| crystal | space group | case | method | result |
|---|---|---|---|---|
| yttrium scandium nitride (YScN2) | #123 | -0.8% uniaxial deformation along [110] | DFT-PBE | strain energy 0.896 meV per atom; uniaxial normal stress (compression negative) -2.531 GPa |
| WMoO6 | - | sheet, -0.75% biaxial strain in its plane | DFT-PBE | strain energy 1.919 meV per atom; mean in-plane stress (σ_xx + σ_yy)/2 (negative in compression) -2.128 N/m |
| Pb7SnS4Se4 | Cmmm | -1.5% biaxial strain in the (100) plane, other dimensions held | DFT-PBEsol | strain energy 5.384 meV per atom; average in-plane normal stress (+ tensile, − compressive) -2.154 GPa |
| ordered TaW0.5Mo1.5 | #38 | under +4.5% shear between [001] and [100] | EAM (force field) | strain energy 11.35 meV per atom; shear stress 4.962 GPa |
| lead manganese sulfide (Pb2MnS3) | #12 | -0.8% biaxial strain parallel to (100) | MACE-MPA-0 (machine-learned potential) | strain energy 0.587 meV per atom; average in-plane normal stress (+ tensile, − compressive) -0.500 GPa |
| WMoS2Te2 | #156 | under +4.5% shear between [1-100] and [0001] | optB88-vdW | strain energy 1.843 meV per atom; shear stress 0.566 GPa |
| copper sulfide (Cu2S) | #224 | -3% biaxial strain parallel to (001) | DFT (LDA) | strain energy -0.050 meV per atom; average in-plane normal stress (+ tensile, − compressive) -0.002 GPa |
| Li2HCl | #166 | +1% uniaxial deformation along [1-100] | DFT-PBEsol | strain energy 0.186 meV per atom; uniaxial normal stress (compression negative) 0.461 GPa |